- Si0.5Ge0.5(100)-2×1:H (one per dimer atom) after H→Cl exchange at 0.8 per nm², recoil ejection of Cl from the surface, PKA: outermost Cl with 1 Cl–Si bond to the surface, direction: outward normal, cell: 1.22 nm², temperature: 0 K: HSE06 on r²SCAN geometries (remark: not checked against measurements) ΔE for removal of neutral Cl to infinity (all atoms frozen) 4.18 eV